| Compound | Symmetry | System | Theory | Remark | Result |
|---|---|---|---|---|---|
| hexagonal UNi2Al3 | P6/mmm, hexagonal | - | HSE06 hybrid DFT | not the ground state; doubtful | volume 15.8 Å³/atom |
| PbGe2Si5 | Pmm2 | at 2 GPa | PET-OMat-S (machine-learned potential) | - | volume 22.8 Å³/atom |
| rhombohedral CaBi2GeO6 | R3, rhombohedral | lattice parameters set to CaBi2NbO6 values | DFT (PBEsol) | - | median energy of the optical transitions 5.489 eV |
| cubic RbK2P | Pm-3m, cubic | - | r2SCAN meta-GGA | - | formation energy -0.08 eV/atom |
| orthorhombic ordered In1.5Al0.5O3 | Cmc21, orthorhombic | - | MACE-MPA-0 (machine-learned potential) | - | bulk modulus 140 GPa |
| tetragonal MnRhCoAl | P42/mmc, tetragonal | - | HSE06 hybrid DFT | - | magnetic moment 1.29 μB/atom |
| trigonal TiPt2Se3Te3 | P31m, trigonal | +1.2% isotropic strain within the (0001) plane | r2SCAN+D3(BJ) | - | density of states within about 0.2 eV of the Fermi level 0.120 states/eV per atom; energy relative to the unstrained cell 2.189 meV/atom; mean in-plane stress, positive in tension 1.069 GPa |
| Ru3Mo3Ni2 | P4mm | - | DFT (PBEsol) | without LO-TO splitting | highest zone-center phonon 242 cm-1 |